Simulation summary

Task: estimate the r2SCAN+rVV10 result for the band of the rock of SnH3 bonded to Ge (2 modes per cell) at the reacting site after the step SnH4(g) → SnH3* + H* (at the two atoms of one dimer (bare Ge and bare Ge)) on otherwise H-passivated Si(001)-(2×1) surface (cell area 2.4 nm²) (remark: the product may have lower forms).
Answer: lower end of the band's harmonic frequency range 378 cm⁻¹ and highest harmonic frequency in the band 385 cm⁻¹

Q: What does r2SCAN+rVV10 give for the band of the bend of OH bonded to Hf and Si (mixed with the wag of NH2 bonded to Hf and N; 2 modes per cell) at the reacting site after the step O-HfCl3* + N2H4 → O-HfCl2(NHNH2)* + HCl (earlier: HfCl4 binds at O-H and loses Cl as HCl) on OH-terminated α-cristobalite SiO₂(101) with 4.9 single Si-OH groups per nm² (cell area 1.6 nm²) (remark: such values missed their lab check in r2SCAN+rVV10; the product may have lower forms)?
A: The lower end of the band's harmonic frequency range is 1056 cm⁻¹, the highest harmonic frequency in the band is 1064 cm⁻¹, the harmonic vibrational frequency for an electric field normal to the surface is 1061 cm⁻¹ and the harmonic vibrational frequency (E ∥ surface) is 1056 cm⁻¹.